GaY3N4 (Imm2)
functional: PBEsol
calculated smallest direct gap: 0.492 eV

LuO4W (Cmmm)
functional: PBEsol
elastic Debye temperature: 409.2 K